Nb$_2$MoS$_2$Se$_4$ in P3m1, trigonal by MS-PBEl -> density of states within about 0.2 eV of the Fermi energy 0.560 states/eV per atom
YPd$_2$Tl$_3$ in P6/mmm, hexagonal by PET-OMAD-S (machine-learned potential) -> bulk modulus K 89 GPa
Ti$_8$Fe$_2$InGa$_5$ in I4/mmm, tetragonal by DFT-PBEsol -> volume per atom 14.9 Å3/atom
α-Zn$_2$V$_2$O$_7$, at 1.5 GPa by M06-SX -> calculated lowest direct bandgap 4.699 eV
HfPtS$_4$ in P$\bar{1}$, triclinic, on the lattice of HfPtSe4 by HSE06+D3(BJ) (remark: doubtful: a control may not isolate what it is meant to, or may not be quite as described) -> calculated bandgap energy 1.87 eV
Li$_2$O in Pnma, orthorhombic, at 16 GPa by LAK -> hole effective mass (harmonic mean over directions) 1.551 m_e
Hf$_3$PtS$_6$Se$_2$ in P3m1, trigonal by r2SCAN+rVV10 -> volume per atom 22.5 Å3/atom
LaLuV$_2$O$_8$ in I$\bar{4}$m2, tetragonal by DFT-PBEsol (remark: doubtful) -> hole effective mass (harmonic mean over directions) 1.575 m_e
Cu$_4$HfZrSe$_6$ in Pm, monoclinic, +1.6% uniaxial strain along [010], other dimensions held by vdW-DF-cx -> calculated lowest direct bandgap 0.502 eV
MnAl6Pb2 in P-62m by r2SCAN+rVV10 -> magnetic moment per atom 0.11 μB per atom
MnFe$_5$CoNi in Immm, orthorhombic, +1.5% biaxial strain in the (001) plane by DFT-PBEsol -> magnetic moment per atom 2.05 μB per atom
Cu$_2$InSn in Amm2, orthorhombic by MS1 (remark: doubtful: it includes the strain energy of another functional's geometry) -> relative energy E$_{rel}$ (reference: Pmmn structure) 37.85 meV per atom
Y$_3$ScO$_6$ in R3, rhombohedral, +0.8% uniaxial strain along [0001] by r2SCAN+D3(BJ)-ATM -> E(ε) − E(0) 0.398 meV per atom, uniaxial tensile stress (negative in compression) 1.173 GPa
MgHgGe$_2$P$_4$ in I$\bar{4}$, tetragonal, +1.2% uniaxial strain along [001] by PBEsol+D3 -> electron effective mass 0.11 m_e
FeBi$_2$ in I4/mcm, tetragonal, spins up-up-down-down by DFT-PBEsol -> average nearest-neighbour interatomic distance 2.889 Å
Al$_2$Hf$_2$O$_7$ in C2/m, monoclinic by QSGW -> calculated lowest direct bandgap 6.635 eV
PdNiCuSn in Pmmm, orthorhombic, +1.2% shear strain between [001] and [010] by optB86b-vdW -> density of states within about 0.2 eV of the Fermi energy 0.440 states/eV per atom, average electron speed at the Fermi level 5.815 10⁵ m/s, E(ε) − E(0) 0.311 meV per atom, τ$_{shear}$ 0.610 GPa
WNi$_2$ in I4/mmm, tetragonal by DFT-PBEsol (remark: doubtful: the cell is unstable against strain in DFT) -> elastic constant C$_{11}$ 291.4 GPa, elastic constant C$_{12}$ 308.5 GPa, elastic constant C$_{13}$ 212.3 GPa, elastic constant C$_{33}$ 479.4 GPa, elastic constant C$_{44}$ 118.2 GPa
MgCdHg2S4 in P3m1 by DFT-r2SCAN -> volume per atom 25.1 Å3/atom
HfTaW$_2$Si$_4$C$_8$ in Cm, monoclinic by DFT-r2SCAN -> density of states within about 0.4 eV of the Fermi energy 0.297 states/eV per atom
K3RbZnP2 in R3m by PET-MAD-S 1.6 (machine-learned potential) -> volume per atom 35.2 Å3/atom
Ca3HfTiO7 in I4mm, at 4 GPa by DFT-PBEsol -> hole effective mass (harmonic mean over directions) 1.302 m_e
CS$_2$ in Cmce, orthorhombic by HSE06+D3 -> distance from carbon to the furthest atom in its first coordination sphere 1.543 Å
ordered Ta$_{0.8}$Nb$_{0.2}$Mo in P4/mmm, tetragonal by DFT-PBEsol -> density of states within about 0.2 eV of the Fermi energy 0.644 states/eV per atom